DFT results

Sr₂P₂O₇ in C2/m, no. 12 by r²SCAN+D3(BJ)-ATM → computed E_g 5.60 eV
Cu₂CdSnTe₄ in I-42m, no. 121, Hg-on-Cd substitution (Hg_Cd), 1 in 4 by HISS → computed largest spacing between adjacent energy levels near the Fermi level 0.816 eV, computed electronic gap between occupied and empty levels 0.816 eV
Cs2LiCrI6 in P-3m1, Se substituting for I, 1 in 18 by r²SCAN+rVV10 (remark: doubtful) → net magnetic moment of the simulation cell (spin only) 8 Bohr magnetons, maximum atom-resolved spin moment 3.190 Bohr magnetons
Sc₂Se₃, Pb-on-Sc substitution (Pb_Sc) in a sheet, 1 in 14 by HISS (remark: doubtful) → ionization energy 7.04 eV